| formula | space group | method | electronic density of states near the Fermi level (within about 0.4 eV) [states/eV per atom] |
|---|---|---|---|
| Hf3Au3Zn3Al2Ga | P-1 | BEEF-vdW | 0.468 |